Computed values

The (010) face of Sr2SnO2S2 in C2/m, No. 12 (9.5 Å thick layer) was studied in r2SCAN+D3(BJ), where its electron affinity equals 1.7 eV.

Within r2SCAN+SOC, a free-standing 2D crystal of Fe2Te in P-3m1, No. 164 (2-layer stack) (remark: doubtful) is found to have a work function of 4.0 eV.

A neutral vacancy on the nitrogen sublattice (V_N) (next to 3 In, 2 Sc and 1 Y) in YSc2In3N6 in Cm, No. 8 (vs. pure elements, 24 atoms/cell) was studied in DFT-PBEsol (remark: doubtful), where its formation energy equals 2.4 eV.

A neutral vacancy on the indium sublattice (V_In) (next to 11 In and 1 Sr) in SrIn8 in I4/mmm, No. 139 (In-rich environment, 27 atoms per supercell) was studied in DFT-PBEsol, where its formation energy equals 0.4 eV.

The (11-20) face of BeHgS2 in R3m, No. 160 (7.5 Å thick layer) was studied in hybrid DFT (HSE06), where its calculated smallest direct gap equals 2.619 eV.

Within DFT-PBEsol, the (010) surface of BaAg2VS4 in I222 (3.5 Å film) is found to have an electron affinity of 4.3 eV.

Within DFT-PBEsol, ordered Ga0.2Al0.8P0.4Sb0.4As0.2 in C2, No. 5 is found to have a formation energy of -0.3 eV per atom.

Within rVV10, Ag6Cu3Al5Sn in Fmm2, No. 42 is found to have a calculated band gap of 0.0 eV.